Computed values

Crystal & System & Theory & Remark & Standard deviation of the whole ESR pattern from In, Ga and H hyperfine splittings [mT] & Standard deviation of the whole ESR pattern from In, Ga and H hyperfine splittings (without the nucleus that adds most) [mT] & Participation ratio of the spin (as a share of a cell of about 170 atoms) \\
\hline
amorphous InGaZnO4 (a-InGaZnO4) & interstitial H (charge 0; as H on metal; nearest metals Zn at 1.7 Å, Ga at 2.4 Å, In at 2.7 Å, Zn at 2.8 Å and Ga at 2.9 Å) & HSE06 on r²SCAN geometries & not checked against measurements; a learned potential made the glass; the structure isn't a minimum in HSE06; this form is never the stable one in HSE06 & 17.0 & 6.3 & 0.033 \\